According to r²SCAN, HfGa2O3 in P2_1/c has a density ρ of 7.51 g/cm³, an energy relative to competing phases of 39 meV atom⁻¹, an E_coh of 5.88 eV per atom and a DOS(EF) of 0.05 per eV per atom. At the r2SCAN+DMFT at 600 K with a fixed double counting, paramagnetic level, PdLi23Te12 in P-4m2 (double counting: fixed, bands: r2scan, kelvin: 600) shows a DMFT bandgap Eg in the PM phase of 0.0 eV, a mass enhancement m*/m from DFT+DMFT of 1.20, a linear specific-heat coefficient γ (DMFT, per f.u.) of 12.9 mJ/(mol K²), a largest persistent on-site moment along one axis in the paramagnetic DMFT solution of 0.20 μB and a largest equal-time local moment along one axis in DMFT of 0.72 μB. At the r²SCAN level, PbF2 in I4/mmm shows a density ρ of 9.27 g/cm³, an energy relative to competing phases of 212 meV atom⁻¹ and an E_coh of 3.87 eV per atom. When PbF2 (phase not stated) is measured, the density is 8.24 g/cm³ (293 K, one of two values) and the cohesive energy is 244.2 kcal/mol (experimental atomization energy per formula unit). According to SCAN, NbBiO4 in C2 has a net magnetic moment μ of 0.00 μB per atom. According to r²SCAN, MnP-type FeP in Pnma has a formation energy of -0.45 eV per atom. In experiments on FeP (Pnma), the formation enthalpy is -126 kJ/mol, or -0.653 eV/atom (298 K). According to r2SCAN+U, Mn3O4F2 in P42/mnm has a volume of 10.5 Å³ per atom. At the r²SCAN level, VMg5O6 in P4/mmm shows a net magnetic moment μ of 0.00 μB per atom. According to r²SCAN, Fe4NbHf in F-43m has a site magnetic moment (max.) of 2.45 μB, a saturation magnetisation μ_0M_s of 1.04 T, a magnitude of the spin polarization at the Fermi level of 15 % and an energy gain of the FM state over the most stable alternative spin configuration of 82 meV per magnetic atom.